We ran one-shot HSE06 on r²SCAN+rVV10 orbitals and geometries on a free-standing (100) film of 6 cation layers cut from monoclinic (P21/c) HfO2 (at -3% biaxial strain, bare) (remark: not checked against measurements; the k-mesh can miss a band edge) and found that its EA (bulk band edge, mean of both faces) is 2.47 eV.
When a Pca2_1 Hf0.5Zr0.5O2 (111) slab in vacuum (5 cation layers) (polarization along the c axis, alternating Hf/Zr layers, NH2⁻ added to the positive side and H⁺ to the negative side, 1 of each per 45 Å² surface cell) is calculated with r²SCAN+rVV10 (remark: not checked against measurements; sensitive to the arrangement of H; the k-mesh can miss a band edge), the electron affinity (EA) based on the bulk conduction band edge, on the face with positive polarisation charge is 2.08 eV and the depth of the bulk conduction band minimum below the vacuum level of the negative polar face is 1.87 eV.
When a slab model of the tetragonal ZrO2 (101) surface (P42/nmc, free-standing, 5 cation layers) (indices w.r.t. 3.6×3.6×5.2 Å cell, 1×2 in-plane repeat, clean) is calculated with r²SCAN+rVV10 (remark: not checked against measurements; the k-mesh can miss a band edge), the EA (bulk band edge, mean of both faces) is 2.96 eV.